First-principles data

With DFT (r2SCAN), we obtain for SrPtO3 (Pnma) a shear modulus of 68 GPa and a Young's modulus of 181 GPa.
Calculations on Ta₆Ru₇ (P1̄) with DFT (r2SCAN) yield a shear modulus of 95 GPa and a Young's modulus of 255 GPa.
With DFT (r2SCAN), we obtain for CaY₁₂Zr₂TcO₂₄ (R3̄) a shear modulus of 46 GPa and a Young's modulus of 125 GPa.
With DFT (r2SCAN), we obtain for Sn9Bi6OSe2 (Cm) a shear modulus of 13 GPa and a Young's modulus of 33 GPa.